{"compound": "Rb4AuICl2", "space_group": "#10", "method": "HSE06+BSE", "Eb (lowest direct exciton) [eV]": 1.500}
{"compound": "Sr3VPO8", "space_group": "R3m", "system": "at 5 GPa", "method": "HSE06+BSE", "Eb (lowest direct exciton) [eV]": 2.010, "lowest dipole-allowed exciton energy [eV]": 4.260, "index of refraction at 589 nm (excitons included)": 1.901}
{"compound": "alpha-BaZrP2O8", "space_group": "C2/m", "method": "HSE06+BSE", "Eb (lowest direct exciton) [eV]": 1.353, "lowest dipole-allowed exciton energy [eV]": 4.987, "index of refraction at 589 nm (excitons included)": 1.808}
{"compound": "Ba2SrSeO6", "space_group": "#225", "method": "HSE06+BSE", "Eb (lowest direct exciton) [eV]": 1.092, "index of refraction at 589 nm (excitons included)": 2.014}
{"compound": "Rb2HfCl6", "space_group": "#164", "method": "G0W0+BSE", "Eb (lowest direct exciton) [eV]": 2.013, "lowest dipole-allowed exciton energy [eV]": 5.780, "index of refraction at 589 nm (excitons included)": 1.714}
{"compound": "KLi2F3", "space_group": "#71", "method": "G0W0+BSE", "Eb (lowest direct exciton) [eV]": 1.754, "lowest dipole-allowed exciton energy [eV]": 10.11, "index of refraction at 589 nm (excitons included)": 1.409}
{"compound": "TeCl3", "space_group": "#8", "system": "at 4 GPa", "method": "HSE06+BSE", "Eb (lowest direct exciton) [eV]": 0.791, "lowest dipole-allowed exciton energy [eV]": 3.059, "index of refraction at 589 nm (excitons included)": 2.514}
{"compound": "KH2I", "space_group": "#59", "method": "HSE06+BSE", "Eb (lowest direct exciton) [eV]": 1.248, "lowest dipole-allowed exciton energy [eV]": 3.998, "index of refraction at 589 nm (excitons included)": 1.750}
{"compound": "NaAlO2", "space_group": "#122", "method": "HSE06+BSE", "Eb (lowest direct exciton) [eV]": 0.874, "index of refraction at 589 nm (excitons included)": 1.697, "measured": "NaAlO2 (Pna21): refractive index = 1.566 (at 589 nm)"}
{"compound": "AuBC4N4", "space_group": "#215", "method": "HSE06+BSE", "Eb (lowest direct exciton) [eV]": 1.591, "lowest dipole-allowed exciton energy [eV]": 3.955, "index of refraction at 589 nm (excitons included)": 1.826}
{"compound": "Sc4GeO8", "space_group": "C2/m", "method": "HSE06+BSE", "Eb (lowest direct exciton) [eV]": 0.625, "lowest dipole-allowed exciton energy [eV]": 4.771, "index of refraction at 589 nm (excitons included)": 2.060}
{"compound": "SrLa2SnO6", "space_group": "R3", "system": "at 4 GPa", "method": "HSE06+BSE", "remark": "doubtful", "Eb (lowest direct exciton) [eV]": 0.642, "lowest dipole-allowed exciton energy [eV]": 5.031, "index of refraction at 589 nm (excitons included)": 2.024}